Calculated properties

At the PET-OMat-S (machine-learned potential) level, cubic AlLaO3 (biaxial ε_∥ = -1%, (111) plane) (remark: without LO-TO splitting) shows a maximum zone-center phonon frequency (no LO-TO splitting) of 672 cm⁻¹.

According to DFT (r2SCAN), the silver barium nitride AgBa3N (P6_3/mmc, no. 194) has a formation energy per atom of -0.43 eV/atom.